Simulation summary

According to HSE12s, the Sn_Ga defect in Ga2CuIr2MnTi2 (P-4m2) (substitution level 1/8) has an electronic DOS in a window of about ±0.4 eV centered on the Fermi energy of 0.261 states/eV per atom. At the r2SCAN+rVV10 level, Ni2B2ClF9 (P1) (close pair) (remark: not the ground state) shows a calculated largest gap near E_F of 2.232 eV and a calculated occupied-unoccupied gap of 2.232 eV.